First-principles data

At the r²SCAN+rVV10 level, Tl2Ac2ZrSe6 [C2/m] shows an average QTAIM atomic volume of Tl of 32.6 Å^3, an average QTAIM atomic volume of Ac of 25.9 Å^3, an average QTAIM atomic volume of Zr of 13.9 Å^3 and an average QTAIM atomic volume of Se of 37.6 Å^3. At the r2SCAN level, tetragonal In<sub>2</sub>PdRu [P4/mmm, no. 123] shows an average QTAIM atomic volume of Ru of 18.2 Å^3, an average QTAIM atomic volume of Pd of 18.3 Å^3 and an average QTAIM atomic volume of In of 15.5 Å^3.